First-principles data

CoNiZrTiO₆ (#146) by rigid-ion Morse (force field) → elastic stiffness c44 49.98 GPa, max. Γ phonon freq. (computed cell) 793.0 cm-1, mixing energy relative to CoNiTi₂O₆ and CoNiZr₂O₆ in the R3 structure 2.561 meV atom⁻¹, Poisson's ratio (Voigt–Reuss–Hill average) 0.308, longitudinal wave velocity of the polycrystalline aggregate 6.842 km s⁻¹, aggregate shear-wave velocity V_S 3.606 km s⁻¹
AgCu (#156) by PET-OMat-S (machine-learned potential) → elastic stiffness c44 26.51 GPa, Poisson's ratio (Voigt–Reuss–Hill average) 0.373, longitudinal wave velocity of the polycrystalline aggregate 3.951 km s⁻¹, aggregate shear-wave velocity V_S 1.776 km s⁻¹, Debye temperature from elastic constants 241.9 K
In₄Al₄AsP₃Sb₄ (#160) by SevenNet-l3i5+D3(BJ) (machine-learned potential) → elastic stiffness c44 20.33 GPa, max. Γ phonon freq. (computed cell) 430.1 cm-1, mixing energy relative to InAlAsSb and InAlPSb in the R3m structure -3.363 meV atom⁻¹
ordered W₀.₅Mo₀.₅B (#119) by MACE-MPA-0 (machine-learned potential) → elastic stiffness c44 246.8 GPa
Ta8C5 (R-3m) by MACE-MPA-0 (machine-learned potential) → elastic stiffness c44 71.25 GPa, max. Γ phonon freq. (computed cell) 676.8 cm-1
Ni₂TiSnO₆ (#146) by rigid-ion Morse (force field) → elastic stiffness c44 58.90 GPa
Ga₂Al₂SbP₃ (#156) by PET-OMAD-S (machine-learned potential) → elastic stiffness c44 28.97 GPa, max. Γ phonon freq. (computed cell) 427.9 cm-1
Mg₂GeSiO₆ (#146) by MACE-MPA-0 (machine-learned potential) → elastic stiffness c44 85.19 GPa, max. Γ phonon freq. (computed cell) 712.5 cm-1, Poisson's ratio (Voigt–Reuss–Hill average) 0.250, longitudinal wave velocity of the polycrystalline aggregate 8.613 km s⁻¹, aggregate shear-wave velocity V_S 4.975 km s⁻¹, Debye temperature from elastic constants 775.0 K
TiWC (#156) by PET-OMAD-S (machine-learned potential) → elastic stiffness c44 80.32 GPa
lonsdaleite (C) (P63/mmc) by Tersoff (force field) → elastic stiffness c44 534.8 GPa, Poisson's ratio (Voigt–Reuss–Hill average) 0.051, longitudinal wave velocity of the polycrystalline aggregate 18.54 km s⁻¹, aggregate shear-wave velocity V_S 12.75 km s⁻¹, Debye temperature from elastic constants 2318 K; vs experiment: C (cubic, Fd-3m): longitudinal speed of sound 18.2 km/s, transverse speed of sound 12.31 km/s (298 K, quasi-isotropic); C (diamond, Fd-3m): Poisson's ratio 0.069, Debye temperature 2240 K
Zr2PdZn (P4/mmm) by PET-OMat-S (machine-learned potential) → elastic stiffness c44 41.92 GPa, Poisson's ratio (Voigt–Reuss–Hill average) 0.395, longitudinal wave velocity of the polycrystalline aggregate 4.357 km s⁻¹, aggregate shear-wave velocity V_S 1.818 km s⁻¹, Debye temperature from elastic constants 230.7 K
CoCuAl (P3m1) by MACE-MPA-0 (machine-learned potential) → elastic stiffness c44 58.16 GPa, Poisson's ratio (Voigt–Reuss–Hill average) 0.320, longitudinal wave velocity of the polycrystalline aggregate 5.581 km s⁻¹, aggregate shear-wave velocity V_S 2.869 km s⁻¹, Debye temperature from elastic constants 415.8 K
Sn3Si2Ge (I-4m2) by PET-OMAD-S (machine-learned potential) → elastic stiffness c44 32.64 GPa, max. Γ phonon freq. (computed cell) 342.7 cm-1, mixing energy relative to SnGe and SnSi in the I4̄m2 structure 9.719 meV atom⁻¹, Poisson's ratio (Voigt–Reuss–Hill average) 0.303, theoretical Vickers hardness (H_v, empirical model) 3.826 GPa, longitudinal wave velocity of the polycrystalline aggregate 4.263 km s⁻¹
CsLiBr2 (P4/nmm) by PET-OMat-S (machine-learned potential) → elastic stiffness c44 4.04 GPa, Poisson's ratio (Voigt–Reuss–Hill average) 0.333
CaEu (P-6m2) by MACE-MPA-0 (machine-learned potential) → elastic stiffness c44 7.52 GPa, Poisson's ratio (Voigt–Reuss–Hill average) 0.236, longitudinal wave velocity of the polycrystalline aggregate 2.755 km s⁻¹, aggregate shear-wave velocity V_S 1.619 km s⁻¹, Debye temperature from elastic constants 152.7 K
InGaAlAs₃ (#156) by PET-OMat-S (machine-learned potential) → elastic stiffness c44 29.12 GPa
SnSi₂Ge₃ (#156) by GGA-PBEsol → elastic stiffness c44 39.80 GPa, Poisson's ratio (Voigt–Reuss–Hill average) 0.237, theoretical Vickers hardness (H_v, empirical model) 6.518 GPa, longitudinal wave velocity of the polycrystalline aggregate 5.209 km s⁻¹, aggregate shear-wave velocity V_S 3.058 km s⁻¹, Debye temperature from elastic constants 352.1 K
Ga₅PAs₂Sb₂ (#160) by PET-OMat-S (machine-learned potential) → elastic stiffness c44 29.96 GPa, Poisson's ratio (Voigt–Reuss–Hill average) 0.244, theoretical Vickers hardness (H_v, empirical model) 5.026 GPa, longitudinal wave velocity of the polycrystalline aggregate 4.431 km s⁻¹, aggregate shear-wave velocity V_S 2.580 km s⁻¹, Debye temperature from elastic constants 288.9 K
Cu₃Ni₅ (#139) by SevenNet-l3i5 (machine-learned potential) → elastic stiffness c44 92.97 GPa, Poisson's ratio (Voigt–Reuss–Hill average) 0.333
NiCo₂SiGe (#156) by PET-OMat-S (machine-learned potential) → elastic stiffness c44 66.03 GPa, Poisson's ratio (Voigt–Reuss–Hill average) 0.336, longitudinal wave velocity of the polycrystalline aggregate 6.074 km s⁻¹, aggregate shear-wave velocity V_S 3.016 km s⁻¹, Debye temperature from elastic constants 435.6 K
ZnCd5S2Se4 (R3) by Stillinger-Weber (force field) → elastic stiffness c44 32.15 GPa, max. Γ phonon freq. (computed cell) 399.9 cm-1, mixing energy relative to Cd₃SSe₂ and Zn₃SSe₂ in the R3 structure 5.055 meV atom⁻¹, Poisson's ratio (Voigt–Reuss–Hill average) 0.256, longitudinal wave velocity of the polycrystalline aggregate 4.381 km s⁻¹, aggregate shear-wave velocity V_S 2.509 km s⁻¹
TiRuIrAl (#99) by PET-MAD-S 1.6 (machine-learned potential) → elastic stiffness c44 99.86 GPa, Poisson's ratio (Voigt–Reuss–Hill average) 0.259, longitudinal wave velocity of the polycrystalline aggregate 5.701 km s⁻¹, aggregate shear-wave velocity V_S 3.252 km s⁻¹, Debye temperature from elastic constants 445.6 K
AuInSn (#166) by SevenNet-l3i5 (machine-learned potential) → elastic stiffness c44 7.58 GPa
MnAuZn₂ (#123) by PET-OMat-S (machine-learned potential) → elastic stiffness c44 52.35 GPa, Poisson's ratio (Voigt–Reuss–Hill average) 0.333, longitudinal wave velocity of the polycrystalline aggregate 3.756 km s⁻¹, aggregate shear-wave velocity V_S 1.882 km s⁻¹, Debye temperature from elastic constants 255.2 K